With DFT-PBEsol, we obtain for a (001) slab of Ge<sub>6</sub>Ta<sub>2</sub>Ti (C222) (6.7 Å thick) a surface formation energy of 2.11 J m-2.

Calculations on the (10-10) surface of CoPdSb2 (P-3m1) (17.1 Å film) with DFT-r2SCAN yield a surface formation energy of 0.91 J m-2.

Calculations on a (001) slab of Ni<sub>7</sub>Zr<sub>2</sub> (C2/m) (17.9 Å thick) with BEEF-vdW (remark: doubtful: it includes the strain energy of another functional's geometry) yield a surface formation energy of 2.18 J m-2.

Calculations on a (10-10) slab of Cl<sub>6</sub>Cs<sub>2</sub>Pb (P-3m1) (18.9 Å thick) with DFT-PBEsol yield a surface formation energy of 0.10 J m-2.

With DFT (LDA), we obtain for a (110) slab of Al<sub>2</sub>MnV (F-43m) (4.1 Å thick) (remark: doubtful: it includes the strain energy of another functional's geometry) a surface formation energy of 2.71 J m-2.

With DFT-r2SCAN, we obtain for a (10-11) slab of AlBa<sub>2</sub>Pt<sub>2</sub> (R-3m) (15.0 Å thick) (remark: doubtful: the cells may differ in a second way, such as a distortion that only some of them made, so their differences needn't come from the stated change) a surface formation energy of 0.79 J m-2.

Calculations on a (100) slab of FeLaSi<sub>3</sub> (I4mm) (6.2 Å thick) with HISS (remark: doubtful: it includes the strain energy of another functional's geometry) yield a surface formation energy of 1.41 J m-2.

With PET-OMat-S (machine-learned potential), we obtain for the (100) surface of In2Ga3P5 (I-4m2) (5.9 Å film) a surface formation energy of 0.69 J m-2.